ErSCl in Pmmn, #59, at 600 K / r2SCAN+rVV10 / frequency below which heat is carried (50%) 47 cm-1 / frequency below which heat is carried (90%) 130 cm-1